{"compound": "4H-SiC", "space_group": "#186", "system": "arsenic–chlorine defect pair (AsSi–ClC), most stable geometry for each charge state", "method": "DFT-r2SCAN", "remark": "not checked against measurements", "relaxation volume (charge 0) [Å³]": 17.0, "slope of the formation energy with tensile biaxial strain in the (001) plane (charge 0) [meV/%]": -430, "slope of the formation energy with tensile strain under uniaxial stress along [100] (charge 0, minimum over orientations) [meV/%]": -188, "slope of the formation energy with tensile strain under uniaxial stress along [100] (charge 0, maximum over orientations) [meV/%]": -140}